## Mg2HgHf3Ti3Ag3 (Cmm2)
TM results
calculated Eg: 0.00 eV

## Sr4Hf3TiO12 (P-1), N substituting for O (site 5 of 6), 1 in 24
N12 results
remark: doubtful: it includes the strain energy of another functional's geometry
energy of substitution: 5.73 eV

## As₅Sc₆Se (C2/m, No. 12), neutral Se_As (site 3 of 3), 36-atom cell
DFT (PBEsol) results
density of states within about 0.4 eV of the Fermi energy: 0.251 states/eV per atom

## Al₂Ti (I4₁/amd, No. 141), Pd_Al (next to 8 Al and 4 Ti), 1 in 16
HSE06 hybrid DFT results
remark: doubtful: it includes the strain energy of another functional's geometry
energy of substitution: -1.04 eV

## trinickel phosphide (Cmcm, No. 63), (001)-oriented surface, 16.4 Å film
OFR2 results
density of states within about 0.2 eV of the Fermi energy: 0.565 states/eV per atom

## Ag5SnSe6 (C2/m), (010) surface, 5.8 Å film
r2SCAN meta-GGA results
density of states within about 0.2 eV of the Fermi energy: 0.540 states/eV per atom

## Pt2Ni2Cu5Al (C2), (100) surface, 8.4 Å film
DFT (PBEsol) results
workfunction: 5.07 eV

## Sc4RhGa3 (P4/mmm), (110) surface, 11.6 Å film
r2SCAN+SOC results
remark: doubtful: it includes the strain energy of another functional's geometry
surface formation energy: 1.34 J/m²

## Cd₆SSe₅ (P31m, No. 157), neutral V_Se (site 2 of 2), 36-atom cell
DFT (PBEsol) results
calculated largest spacing between adjacent energy levels near the Fermi level: 1.213 eV
calculated E_LUMO − E_HOMO: 1.213 eV

## GaIn₂Te₃ (P3̄m1, No. 164), neutral Te_Ga, 24-atom cell
LAK results
remark: doubtful
density of states within about 0.4 eV of the Fermi energy: 0.418 states/eV per atom

## Cu₃O₄Sr (Pm3̄n, No. 223), Sb_Cu, 1 in 12
r2SCAN meta-GGA results
relative change in volume per atom: 3.516 %

## NbO₆SnTa (Cm, No. 8), (010)-oriented surface, 3.8 Å film
HSE06 hybrid DFT results
ionization potential: 7.05 eV

## Pb₇Se₆Te (P1̄, No. 2), neutral V_Se (site 2 of 3), 28-atom cell, from the pure elements
DFT (PBEsol) results
defect formation energy: 2.19 eV

## Mo₂Ti, (110)-oriented slab, about 11 Å thick
HSE06 hybrid DFT results
workfunction: 4.59 eV

## Cu₇Pt₃ (C2/m, No. 12), (010)-oriented surface, 7.5 Å film
DFT (PBEsol) results
density of states within about 0.2 eV of the Fermi energy: 0.482 states/eV per atom

## AsCu₂GaSe₄ (I4̄2m, No. 121)
HSE06 hybrid DFT results
remark: doubtful: it includes the strain energy of another functional's geometry
heat of formation: -0.30 eV/atom